Computed values

According to r2SCAN meta-GGA, CdFe3Ir (space group P4/nmm) has a largest atomic magnetic moment of 3.08 μ_B, a magnetization of 1.48 T, a magnitude of the spin polarisation of the Fermi-level density of states of 37 % and an energy advantage of parallel spin alignment over the best alternative arrangement of 5 meV per magnetic atom.
At the r2SCAN+rVV10 level, AlMoS5Zr (space group P1) (remark: the magnetic order is undecided) shows a largest atomic magnetic moment of 0.25 μ_B, a magnetization of 0.00 T, a magnitude of the spin polarisation of the Fermi-level density of states of 52 % and an energy advantage of parallel spin alignment over the best alternative arrangement of 0.0 meV per magnetic atom.
At the r2SCAN meta-GGA level, CCr3Sn (space group Cmcm) shows a largest atomic magnetic moment of 2.39 μ_B, a magnetization of 0.00 T, a magnitude of the spin polarisation of the Fermi-level density of states of 0.00 % and an energy advantage of parallel spin alignment over the best alternative arrangement of -146.4 meV per magnetic atom.
According to r2SCAN+rVV10, Co3S5Ti (space group P-3m1) (remark: the magnetic order is undecided) has a largest atomic magnetic moment of 2.04 μ_B, a magnetization of 0.00 T, a magnitude of the spin polarisation of the Fermi-level density of states of 0.00 % and an energy advantage of parallel spin alignment over the best alternative arrangement of -52 meV per magnetic atom.